DFT results

Q: What does DFT (PBEsol) give for the (11$\bar{2}$0) surface of SbBN$_{2}$ (R3m) (4.3 Å film) (remark: doubtful: the cells may differ in a second way, such as a distortion that only some of them made, so their differences needn't come from the stated change)?
A: The IP is 4.0 eV.

Task: estimate the DFT (PBE) result for the (1 1 0) surface of CuBS$_{2}$ (I$\bar{4}$2d) (3.5 Å film).
Answer: IP 5.8 eV

Q: What does rev-vdW-DF2 give for the (10$\bar{1}$0) surface of SnKAs (P6$_{3}$mc) (3.6 Å film)?
A: The IP is 4.3 eV.

Q: What does r2SCAN meta-GGA give for the (010) surface of SnGeO4 (Cmmm) (13.1 Å film)?
A: The IP is 7.8 eV.

Task: estimate the HSE06 hybrid DFT result for the (0 0 1) surface of CsI$_{3}$ (Pnma) (5.2 Å film).
Answer: IP 6.8 eV

Q: What does HSE06 hybrid DFT give for the (11$\bar{2}$0) surface of TaScBa$_{2}$S$_{6}$ (R$\bar{3}$) (10.6 Å film)?
A: The IP is 6.4 eV.

Task: estimate the DFT (PBEsol) result for the (11$\bar{2}$0) surface of Zn$_{2}$SeTe (R3m) (4.1 Å film).
Answer: IP 5.6 eV

Q: What does DFT (PBE) give for the (11$\bar{2}$0) surface of TiSiC$_{2}$ (P3m1) (9.7 Å film)?
A: The IP is 4.1 eV.

Q: What does DFT-LDA give for a neutral Cl vacancy in a sheet of CrOCl (24-atom cell) (remark: doubtful)?
A: The IP is 5.6 eV.

Q: What does MS2 give for the (11$\bar{2}$0) surface of CuPt-ordered AlGaAs$_{2}$ (4.0 Å film)?
A: The IP is 5.6 eV.

Task: estimate the DFT (PBE) result for the (11-20) surface of CuGaSSe (P3m1) (3.9 Å film).
Answer: IP 5.3 eV

Task: estimate the DFT (PBEsol) result for the (11$\bar{2}$0) surface of GaInNAs (P3m1) (7.5 Å film).
Answer: IP 5.1 eV

Q: What does DFT (PBE) give for the (11$\bar{2}$0) surface of AlBN$_{2}$ (P3m1) (8.6 Å film)?
A: The IP is 5.1 eV.

Q: What does DFT-LDA give for a sheet of WSeS (C2/m) (1 layer)?
A: The IP is 5.6 eV.

Q: What does DFT (PBEsol) give for the (010) surface of M'-YTaO4 (P2/c) (16.3 Å film)?
A: The IP is 7.6 eV.

Q: What does DFT (PBEsol) give for the (11$\bar{2}$0) surface of Cd$_{3}$MgS$_{2}$Te$_{2}$ (R3m) (10.8 Å film)?
A: The IP is 5.4 eV.

Task: estimate the DFT-LDA result for a sheet of BiSbTe$_{3}$ (R$\bar{3}$m) (2 layers).
Answer: IP 5.1 eV

Q: What does PBE+D2 give for the (11$\bar{2}$0) surface of 2H-AlN (9.3 Å film)?
A: The IP is 5.8 eV.
As measured, AlN (P63mc) has an ionisation energy of 9.5 eV (air-exposed epitaxial film, unchanged after sputter and anneal, synchrotron ARUPS).

Q: What does revTPSS give for the (0 1 0) surface of monoclinic KO$_{3}$Cl (5.6 Å film)?
A: The IP is 6.9 eV.

Q: What does DFT (PBE) give for the (0 0 1) surface of galena (PbS) (14.6 Å film)?
A: The IP is 4.0 eV.
Experimentally, PbS (Fm-3m) has an ionisation energy of 5 eV (photoemission threshold).

Task: estimate the DFT (PBE) result for the (0 0 1) surface of NaO$_{3}$Br (P2$_{1}$3) (6.7 Å film).
Answer: IP 6.5 eV

Task: estimate the rVV10 result for a sheet of Hf$_{3}$S$_{5}$Se (Cm) (2 layers).
Answer: IP 6.1 eV

Q: What does DFT-LDA give for a sheet of MnI2 (P-3m1) (1 layer) (remark: not the ground state)?
A: The IP is 5.5 eV.

Q: What does DFT (PBEsol) give for the (1 0 0) surface of ferroelectric orthorhombic HfO$_{2}$ (10.4 Å film)?
A: The IP is 7.2 eV.

Q: What does HSE06 hybrid DFT give for the (10-10) surface of 2H-SiC (P63mc) (10.7 Å film, hydrogen-capped)?
A: The IP is 5.6 eV.

Q: What does DFT (PBE) give for the (10$\bar{1}$0) surface of α-GaN (8.4 Å film)?
A: The IP is 5.7 eV.
Experimentally, GaN (P63mc) has an ionisation energy of 7.5 eV (p-type; sum of electron affinity and band gap).

Q: What does HSE06 hybrid DFT give for a (010) film of SiCO$_{4}$ (about 8 Å thick (on the ordered crystal's own axes), with Se for the outermost O)?
A: The IP is 6.8 eV.

Task: estimate the DFT-LDA result for a sheet of GaIn$_{5}$Se$_{5}$S (Cm) (1 layer) (remark: doubtful).
Answer: IP 6.0 eV

Q: What does HSE06@PBE give for the (1 1 0) surface of NaKSe (F$\bar{4}$3m) (12.9 Å film)?
A: The IP is 4.6 eV.

Q: What does HSE06@PBE give for the (11$\bar{2}$0) surface of Zn$_{2}$SSe (R3m) (5.9 Å film)?
A: The IP is 6.6 eV.

Task: estimate the HSE06@PBE result for a sheet of As$_{4}$P$_{3}$Br$_{3}$ (Cm) (2 layers) (remark: doubtful).
Answer: IP 5.6 eV

Q: What does r2SCAN meta-GGA give for the (100) surface of GaAl2Sb2As (Imm2) (6.4 Å film)?
A: The IP is 5.2 eV.